First-principles data

Within r2SCAN meta-GGA, the tetragonal (P42/nmc) phase of ZrO2 doped with In on 6.25% of cation sites, with 1.56% of the O sites vacant for charge compensation (epitaxially strained to the (111) plane of the polar phase at +2% biaxial strain, in its own lowest-energy orientation, single Zr30In2O63 SQS) (remark: not checked against measurements; the tetragonal cell is distorted, and is tetragonal only on average) is found to have an average ion-clamped dielectric constant ε_∞ of 4.95. tetragonal (P42/nmc) HfO2 with N on 1.56% of the anion sites and F on 1.56% of the anion sites (stress-free, Hf32O62NF cell) was studied in DFT (PBEsol) (remark: not checked against measurements; the tetragonal cell is distorted, and is tetragonal only on average; the atoms moved further after the cell was relaxed, which leaves some stress), where its average ion-clamped dielectric constant ε_∞ equals 5.14. tetragonal Hf0.75Zr0.25O2 in P42/nmc with non-compensating O vacancies at 1.56% of the O sites (0 GPa, Hf24Zr8O63 quasirandom supercell, single configuration) was studied in r²SCAN+rVV10 (remark: not checked against measurements), where its average ion-clamped dielectric constant ε_∞ equals 5.02. the P21/c monoclinic phase of Hf0.5Zr0.5O2 with Cr dopants at 18.8% of cation sites and charge-neutralizing O vacancies at 4.69% of sites (0 GPa, Hf13Zr13Cr6O61 quasirandom supercell, single configuration) was studied in r2SCAN meta-GGA (remark: not checked against measurements), where its average ion-clamped dielectric constant ε_∞ equals 4.83.